Computed values

| Crystal | Space group | System | Method | Remark | Net moment [μB per atom] |
|---|---|---|---|---|---|
| WMn2Al | Fm-3m, No. 225 | - | LDA | - | 0.2 |
| V5Te4 | I4/m, No. 87 | - | BEEF-vdW | doubtful | 0.9 |
| Fe3Co2Pd | P4/mmm, No. 123 | (110) surface, 3.8 Å slab | HSE06 | - | 2.2 |
| Mn3FeBC3 | Pm, No. 6 | - | r²SCAN | - | 1.2 |
| Co3Si | I4/mcm, No. 140 | - | r²SCAN | - | 0.8 |
| VSn3S3Se5 | Pm | sheet, 1 layer | HSEsol | - | 0.1 |
| Mg2FeGa3 | P63/mmc, No. 194 | (10-10) surface, 4.5 Å slab | HSE06 | - | 0.5 |
| GeCr2VSeS5 | P1 | - | PBEsol | - | 0.7 |
| Hf3VSe6Te2 | Pm | - | r²SCAN | - | 0.1 |
| Rb2CuCl2Br2 | Cmce, No. 64 | (100) surface, 8.1 Å slab | PBEsol | doubtful | 0.1 |
| Pt12Co2Ni | I4/m, No. 87 | - | r²SCAN | - | 0.7 |
| KTi3O6 | P21/m, No. 11 | - | r2SCAN-L | - | 0.1 |
| CoAlF6 | R-3, No. 148 | - | r²SCAN | - | 0.5 |
| NiC2N2Se2 | C2/m | - | LDA+U | - | 0.3 |
| Hf3TaMn2Au18 | I4mm, No. 107 | - | r²SCAN | - | 0.5 |
| Ti3Cu4Al2 | P-3m1, No. 164 | (11-20) surface, 4.2 Å slab | HSE06 | - | 0.5 |
| LaCu2F6 | C2/m, No. 12 | (110) surface, 14.7 Å slab | WC | - | 0.1 |
| Nb4CrN5 | I4/m, No. 87 | (001) surface, 8.6 Å slab | r²SCAN | - | 0.3 |
| MnCo4Ni4 | - | (100)-oriented film, film thickness ~11 Å, plane indexed on the ordered lattice, Fe replacing the outermost Ni atoms | vdW-DF2 | - | 1.5 |
| Sc5Co4Ga | P4/mmm, No. 123 | (110) surface, 6.6 Å slab | r²SCAN | - | 0.3 |
| MnPd2Pt2Zn3 | Pmmm | - | r2SCAN+SOC | - | 0.6 |
| Cs2KMoBr6 | Fm-3m, No. 225 | - | HSE06 | - | 0.3 |
| Ti2RuFe2IrZnGa | I212121, No. 24 | - | PBEsol | - | 0.2 |
| ZrCo4P2 | P42/mnm | (001) surface, 7.0 Å film | r²SCAN | - | 0.8 |
| Ru5Co3 | P3m1 | (11-20) surface, 6.6 Å film | PBEsol | - | 0.6 |
| Ru2Co3 | Immm | (110) surface, 8.4 Å film | LDA | - | 0.9 |
| CoNiCu2 | R-3m, No. 166 | (11-20) surface, 3.7 Å slab | PBEsol | - | 0.6 |
| Cr5Rh | P4/mmm, No. 123 | (110) surface, 8.0 Å slab | r²SCAN | doubtful: the cells may be in different spin or electronic states, so their differences needn't come from the stated change | 1.9 |
| Ru2RhCo3 | P3m1, No. 156 | (11-20) surface, 3.9 Å slab | HSE06 | - | 1.4 |
| MoMn2B4 | Immm, No. 71 | (100) surface, 6.0 Å slab | r²SCAN | - | 0.7 |
| Y2CoZn | P4/mmm, No. 123 | - | HSE06 | - | 0.2 |
| RbMnVCl6 | P312 | (11-20) surface, 12.6 Å film | r2SCAN+rVV10 | - | 0.8 |